First-principles data

Crystal, System, Functional, Remark, Quadrupole coupling C_Q of ¹⁷O [MHz]
amorphous InGaZnO4 (cooled at 3 K/ps), "O atom (bonded to 2 In and 1 Ga; to 2 In, 1 Ga and 1 Zn without the defect; 2.49 Å from the defect) at an O vacancy (charge +2; the missing O was bonded to 1 In, 2 Ga and 1 Zn; nearest metals In at 2.2 Å, Zn at 2.4 Å, Ga at 2.5 Å, Ga at 2.8 Å and In at 3.1 Å)", HSE06 on r2SCAN geometries, such values missed their lab check; a learned potential made the glass, 5.05